DFT results

| compound | space group | case | theory | result |
|---|---|---|---|---|
| CuLaOS | P4/nmm | - | DFT (PBEsol) | lowest optical phonon at the zone centre (negative if imaginary) 69.62 cm⁻¹; mean lattice thermal conductivity at 300 K 3.825 W/(m K); lattice thermal conductivity across the c axis at 300 K 4.891 W/(m K); lattice thermal conductivity along the c axis at 300 K 1.692 W/(m K); mean lattice thermal conductivity at 300 K with a single isotope of each element 3.836 W/(m K) |
| HgTe | F-43m | +2.4% biaxial strain in the (001) plane | DFT (PBEsol) | lowest optical phonon at the zone centre (negative if imaginary) 102.9 cm⁻¹ |
| CGe4Si3 | P3m1 | - | PET-OMAD-S (machine-learned potential) | lowest optical phonon at the zone centre (negative if imaginary) 59.11 cm⁻¹ |
| CSn7 | Pmm2 | under uniaxial strain of +0.75% in the [001] direction | HSE06 hybrid DFT | lowest optical phonon at the zone centre (negative if imaginary) 37.56 cm⁻¹ |
| MgCd2ZnO4 | Pmm2 | - | DFT (PBEsol) | lowest optical phonon at the zone centre (negative if imaginary) 57.39 cm⁻¹; mean lattice thermal conductivity at 300 K 14.74 W/(m K); mean lattice thermal conductivity at 300 K with a single isotope of each element 15.47 W/(m K) |
| AlAs5BGa3 | R3m | - | PET-MAD-S 1.6 (machine-learned potential) | lowest optical phonon at the zone centre (negative if imaginary) 50.65 cm⁻¹ |
| Ca2N2F | C2/c | -2% biaxial strain in the (001) plane | PET-OMat-S (machine-learned potential) | lowest optical phonon at the zone centre (negative if imaginary) 124.1 cm⁻¹ |
| Mg2Pd2Sc | C2/m | - | HSE06 hybrid DFT | lowest optical phonon at the zone centre (negative if imaginary) 82.63 cm⁻¹ |